Simulation summary

Task: estimate the PBEsol result for tetragonal As2 Ni4 Yb1(001) surface (#136) (3.7 Å thin film).
Answer: surface energy 1.68 J/m2

Task: estimate the EAM (force field) result for tetragonal Co1 Cu1 Ni1(110) surface (#99) (5.2 Å thin film).
Answer: surface energy 1.82 J/m2

Task: estimate the PBEsol+D3 result for rhombohedral Cd1 Te4 Zn3(11-20) surface (#160) (8.7 Å thin film) (remark: doubtful: it includes the strain energy of another functional's geometry).
Answer: surface energy 0.45 J/m2

Task: estimate the HSE06 result for cubic Br6 Cr1 Cs2 K1(110) surface (#225) (15.7 Å thin film).
Answer: surface energy 0.15 J/m2

Task: estimate the SevenNet-0 (machine-learned potential) result for monoclinic Pb3 Se2 Sn2 Te3(100) surface (#12) (6.4 Å thin film).
Answer: surface energy 0.25 J/m2

Task: estimate the PBEsol result for rhombohedral Bi1 C3 Ti4(11-20) surface (#166) (4.7 Å thin film).
Answer: surface energy 2.61 J/m2

Q: What does MACE-MPA-0 (machine-learned potential) give for monoclinic Ni4 O5 Zn1(100) surface (#12) (12.8 Å thin film) (remark: not the ground state)?
A: The surface energy is 2.33 J/m2.

Task: estimate the BLYP result for the (100) surface of ScRhAu2 (I-4m2) (8.1 Å film) (remark: doubtful: it includes the strain energy of another functional's geometry).
Answer: surface energy 1.16 J/m2

Q: What does r²SCAN+rVV10 give for monoclinic Fe1 Mn2(001) surface (#15) (9.8 Å thin film) (remark: doubtful: it includes the strain energy of another functional's geometry)?
A: The surface energy is 3.38 J/m2.

Task: estimate the SevenNet-0 (machine-learned potential) result for hexagonal As2 Pd1 Y2(11-20) surface (#186) (6.4 Å thin film).
Answer: surface energy 1.11 J/m2

Task: estimate the r²SCAN+SOC result for tetragonal Ga2 Ru2 Sc1(100) surface (#127) (14.1 Å thin film) (remark: doubtful: it includes the strain energy of another functional's geometry).
Answer: surface energy 2.13 J/m2

Q: What does WC give for the (100) surface of Rb2PBr5 (I4mm) (7.7 Å film) (remark: doubtful: it includes the strain energy of another functional's geometry)?
A: The surface energy is 0.11 J/m2.

Task: estimate the BLYP result for orthorhombic Cd1 Mg1 S1 Se1(100) surface (#31) (10.4 Å thin film) (remark: doubtful: it includes the strain energy of another functional's geometry).
Answer: surface energy 0.27 J/m2

Task: estimate the HSE06 result for the (100) surface of Hf4TaN4 (I4/m) (14.0 Å film) (remark: doubtful: it includes the strain energy of another functional's geometry).
Answer: surface energy 2.30 J/m2

Task: estimate the PBEsol result for the (001) surface of Ti6Co5Cu (Immm) (18.8 Å film).
Answer: surface energy 2.00 J/m2

Task: estimate the PBEsol result for monoclinic Ge1 N2 O1 Ti1(010) surface (#9) (9.0 Å thin film).
Answer: surface energy 1.40 J/m2

Task: estimate the HSE06 result for the (100) surface of AgHg2AlSe4 (I-42m) (15.0 Å film).
Answer: surface energy 0.28 J/m2

Task: estimate the EAM (force field) result for tetragonal Mo1 Ta1(110) surface (#139) (14.4 Å thin film).
Answer: surface energy 2.50 J/m2

Task: estimate the PET-OMAD-S (machine-learned potential) result for the (10-10) surface of Pd7Cu4Ga (P-3m1) (7.3 Å film).
Answer: surface energy 1.61 J/m2

Task: estimate the r²SCAN+D3(BJ)-ATM result for monoclinic O3 Sr1 Tc1(001) surface (#12) (12.3 Å thin film).
Answer: surface energy 1.23 J/m2

Q: What does SevenNet-0 (machine-learned potential) give for rhombohedral Al4 Co1 Ir1 Rh2(11-20) surface (#166) (10.4 Å thin film)?
A: The surface energy is 1.86 J/m2.

Task: estimate the HSE06 result for the (110) surface of Ta2Nb2Mn (I4/mmm) (8.9 Å film) (remark: doubtful: it includes the strain energy of another functional's geometry).
Answer: surface energy 2.66 J/m2

Task: estimate the PBEsol result for trigonal C4 Hf1 Si1 Zr2(11-20) surface (#156) (8.6 Å thin film).
Answer: surface energy 1.57 J/m2

Q: What does HSE06 give for tetragonal F1 P1 Ra1 Zn1(100) surface (#129) (8.3 Å thin film)?
A: The surface energy is 0.57 J/m2.